We ran harmonic transition-state theory on RPBE//rev-vdW-DF2 on CH3NH(ads) → CH2NH(ads) + H(ads) on Al-terminated D023-ZrAl3(110) and found that its log10 of the forward rate constant in s⁻¹ (200 °C) is -9.9, its log10 of the forward rate constant in s⁻¹ (300 °C) is -6.0, its log10 of the forward rate constant in s⁻¹ (400 °C) is -3.2 and its log10 of the backward rate constant in s⁻¹ (300 °C, per site at unit coverages) is 3.2.
When the reaction Al(acac)Cl* → Al(acac)* + Cl* on Al-terminated NiAl(100) (acac: acetylacetonate) is calculated with harmonic transition-state theory on rev-vdW-DF2 (remark: this method missed its lab check on barriers; an earlier saddle may be higher), the log10 of the forward rate constant in s⁻¹ (200 °C) is 6.5, the log10 of the forward rate constant in s⁻¹ (300 °C) is 7.6, the log10 of the forward rate constant in s⁻¹ (400 °C) is 8.4 and the log10 of the backward rate constant in s⁻¹ (300 °C, per site at unit coverages) is 11.1.
When the reaction Ru(EtCp)2* + H* → Ru(EtCp)* + EtCpH* on Ru(10-15) precovered with 11.8 H per nm² (1.69 nm² cell, EtCpH: 1-ethylcyclopentadiene) is calculated with harmonic transition-state theory on r2SCAN+rVV10//rev-vdW-DF2 (remark: the same calculation in rev-vdW-DF2 missed its lab check on clean surfaces' barriers; an adsorbate's ring lies on the surface, and has nearly left its metal; an adsorbed state may be short-lived; the barrier may be too low, as DFT didn't follow the whole path; DFT didn't follow the whole path; may be too fast, as any rise to the separated fragments isn't counted), the log10 of the forward rate constant in s⁻¹ (200 °C, per site at unit coverages) is 1.2, the log10 of the forward rate constant in s⁻¹ (300 °C, per site at unit coverages) is 3.4 and the log10 of the forward rate constant in s⁻¹ (400 °C, per site at unit coverages) is 4.9.
We ran harmonic transition-state theory on r2SCAN+rVV10//rev-vdW-DF2 on CH2C(CH)NCCHN(a) → CH2C(C)NCCHN(a) + H(a) on CoSi2(110)-Co/Si (remark: the same calculation in rev-vdW-DF2 missed its lab check on barriers) and found that its log10 of the forward rate constant in s⁻¹ (200 °C) is -1.5, its log10 of the forward rate constant in s⁻¹ (300 °C) is 1.2, its log10 of the forward rate constant in s⁻¹ (400 °C) is 3.1 and its log10 of the backward rate constant in s⁻¹ (300 °C, per site at unit coverages) is 7.7.
When the reaction Ru(Me-amd)2(CO)2* → Ru(Me-amd)2(CO)* + CO* on Al-terminated RuAl(100) precovered with 13.6 H per nm² (1.61 nm² cell, Me-amd: N,N'-dimethylacetamidinate) is calculated with harmonic transition-state theory on optB88-vdW//rev-vdW-DF2 (remark: the same calculation in rev-vdW-DF2 missed its lab check on clean surfaces' barriers; the barrier may be far too high, as the path may not begin at the reactant's lowest pose; the saddle is mainly another motion than the bond's breaking; may be too fast, as any rise to the separated fragments isn't counted), the log10 of the forward rate constant in s⁻¹ (200 °C) is -4.0, the log10 of the forward rate constant in s⁻¹ (300 °C) is -1.1, the log10 of the forward rate constant in s⁻¹ (400 °C) is 1.0 and the log10 of the reaction probability per collision from the gas (300 °C, if the layer doesn't block it) is 0.0.
When the reaction CH3CH(CH3)OH* → CH3C(CH3)OH* + H* on Ir(111) precovered with 3.1 acac per nm² (1.61 nm² cell, acac: acetylacetonate) is calculated with harmonic transition-state theory on optB88-vdW//rev-vdW-DF2 (remark: the same calculation in rev-vdW-DF2 missed its lab check on clean surfaces' barriers; the layer has a lower arrangement that the search missed; the layer rearranges into a higher form than its reference, and a lower one may exist; the search may have missed a lower arrangement of the layer; a lower path, on which other bonds change too, may exist; the barrier may be too low, as DFT didn't follow the whole path; may be too fast, as any rise to the separated fragments isn't counted), the log10 of the forward rate constant in s⁻¹ (200 °C) is -5.8, the log10 of the forward rate constant in s⁻¹ (300 °C) is -2.5, the log10 of the forward rate constant in s⁻¹ (400 °C) is -0.2 and the log10 of the reaction probability per collision from the gas (300 °C, if the layer doesn't block it) is -16.3.
We ran harmonic transition-state theory on optB88-vdW//rev-vdW-DF2 on C–H bond cleavage in EtCpH* to give (EtCp)* and H* over Rh(100) (EtCpH: 1-ethylcyclopentadiene) (remark: the same calculation in rev-vdW-DF2 missed its lab check on barriers) and found that its log10 of the forward rate constant in s⁻¹ (200 °C) is 11.9, its log10 of the forward rate constant in s⁻¹ (300 °C) is 12.1, its log10 of the forward rate constant in s⁻¹ (400 °C) is 12.3, its log10 of the backward rate constant in s⁻¹ (300 °C, per site at unit coverages) is 4.1 and its log10 of the reaction probability per collision from the gas (300 °C) is 0.0.
We ran harmonic transition-state theory on RPBE//rev-vdW-DF2 on the reaction Co(tmeda)Cl2* → Co(tmeda)Cl* + Cl* on Co/Si-terminated CoSi(100) precovered with 3.8 I per nm² (1.56 nm² cell, tmeda: tetramethylethylenediamine) (remark: the search may have missed a lower arrangement of the layer; may be too fast, as any rise to the separated fragments isn't counted) and found that its log10 of the forward rate constant in s⁻¹ (200 °C) is 6.0, its log10 of the forward rate constant in s⁻¹ (300 °C) is 7.1 and its log10 of the forward rate constant in s⁻¹ (400 °C) is 7.9.
When CH3OH* dissociation to CH3* + OH* on Mo5Si3(110)-Si is calculated with harmonic transition-state theory on RPBE//rev-vdW-DF2 (remark: a structure isn't fully relaxed), the log10 of the forward rate constant in s⁻¹ (200 °C) is 5.1, the log10 of the forward rate constant in s⁻¹ (300 °C) is 6.6, the log10 of the forward rate constant in s⁻¹ (400 °C) is 7.7, the log10 of the backward rate constant in s⁻¹ (300 °C, per site at unit coverages) is -5.4 and the log10 of the reaction probability per collision from the gas (300 °C) is -11.1.
We ran harmonic transition-state theory on r2SCAN+rVV10//rev-vdW-DF2 on the elementary step Al(CH3)3* → Al(CH3)2* + CH3* over the Al termination of Al3Ta(110) in the presence of preadsorbed iodine (5.7 atoms/nm²) (A = 1.4 nm²) (remark: the same calculation in rev-vdW-DF2 missed its lab check on clean surfaces' barriers; the layer rearranges into a higher form than its reference, and a lower one may exist; it may split as it lands; only an estimate, as no saddle converged) and found that its log10 of the forward rate constant in s⁻¹ (200 °C) is 7.8, its log10 of the forward rate constant in s⁻¹ (300 °C) is 8.7 and its log10 of the forward rate constant in s⁻¹ (400 °C) is 9.3.
We ran harmonic transition-state theory on rev-vdW-DF2 on the reaction Al(CH3CH(CH2)CH3)2(hfac)* → Al(CH3CH(CH2)CH3)(hfac)* + CH3CH(CH2)CH3* on Al/Cu-terminated θ-CuAl2(101) (hfac: hexafluoroacetylacetonate) (remark: this method missed its lab check on barriers; the surface itself rearranges; the barrier may be far too high, as the top wasn't joined to the reactant; no saddle, as the path falls straight to the products; further bonds break past the saddle) and found that its log10 of the forward rate constant in s⁻¹ (200 °C) is 9.0, its log10 of the forward rate constant in s⁻¹ (300 °C) is 9.7 and its log10 of the forward rate constant in s⁻¹ (400 °C) is 10.2.
We ran harmonic transition-state theory on optB88-vdW//rev-vdW-DF2 on the reaction CHOH* → HCO* + H* on Si/Ti-terminated C54-TiSi2(131) (axes a < b < c) (remark: the same calculation in rev-vdW-DF2 missed its lab check on barriers) and found that its log10 of the forward rate constant in s⁻¹ (200 °C) is 8.2, its log10 of the forward rate constant in s⁻¹ (300 °C) is 9.0, its log10 of the forward rate constant in s⁻¹ (400 °C) is 9.6 and its log10 of the backward rate constant in s⁻¹ (300 °C, per site at unit coverages) is 1.1.